{"compound": "trigonal InAlSb2", "space_group": "#156", "method": "GGA-PBEsol", "bulk modulus B [GPa]": 48}
{"compound": "monoclinic IrCo2Ni", "space_group": "#11", "method": "GGA-PBEsol", "net spin moment [Bohr magnetons per atom]": 0.96}
{"compound": "Ta2Mo2S5Se3", "space_group": "Pm", "system": "+4.5% shear strain between [100] and [010]", "method": "DFT-LDA", "remark": "doubtful", "density of states within about 0.4 eV of the Fermi energy [states/eV per atom]": 0.468}
{"compound": "orthorhombic YTaB4", "space_group": "#47", "method": "GGA-PBEsol", "density of states within about 0.2 eV of the Fermi energy [states/eV per atom]": 0.117}